formula, space group, theory, result
tantalum chromium germanide Ta2Cr3Ge, Cmcm, r2SCAN, mass density 11.73 g/cc; energy above the convex hull of competing phases 77 meV atom⁻¹; atomisation energy per atom 5.16 eV atom⁻¹; density of states at the Fermi level 0.36 per eV per atom
"Al0.375Ga0.625N/GaN, coherently strained to (0001)-oriented Al0.0625Ga0.9375N", -, HSE06 + SOC, Ec(GaN) - Ec(Al0.375Ga0.625N) -0.423 eV; calculated Eg(Al0.375Ga0.625N) 3.91 eV; calculated Eg(GaN) 3.23 eV